DFT results

orthorhombic La₃CmO₄Cl₄ [Pmm2, No. 25]
functional: r²SCAN shifted to the HSE06 gap
n_∞: 1.97
ion-clamped dielectric constant: 3.87
index of refraction n for 589 nm light: 2.00
long-wavelength birefringence: 0.031
birefringence (λ = 589 nm): 0.032
Abbe number: 46